| Formula | Space group | Functional | Remark | Maximum zone-center phonon frequency (no LO-TO splitting) [cm^-1] |
|---|---|---|---|---|
| titanium molybdenum hafnium carbide TiMoHfC₃ | P3m1 | PET-OMat-S (machine-learned potential) | without LO-TO splitting | 670 |